Computed values

According to PBE, orthorhombic PdAuSn₈ [C222, no. 21] (+3% biaxial strain in (100), no Poisson relaxation) has a computed bandgap of 0.00 eV. According to PBE, monoclinic TaAsO [P2₁/c, no. 14] has a DOS within ~0.4 eV of EF of 0.401 states/eV per atom.